DFT results

Li₃Nd₃W₂O₁₂ [Ia3̄d] was studied in DFT (r2SCAN) (remark: 4f moments left out), where its net spin moment equals 0.00 Bohr magnetons per atom.
Within DFT (r2SCAN), Ni2V4O9 [Cc] is found to have a net spin moment of 0.13 Bohr magnetons per atom.
Within HSEsol, YIn₃Al₈Sb₁₂ [P1] is found to have a net spin moment of 0.00 Bohr magnetons per atom.
C15 ZrMo2 [Fd-3m] was studied in DFT (r2SCAN), where its net spin moment equals 0.00 Bohr magnetons per atom.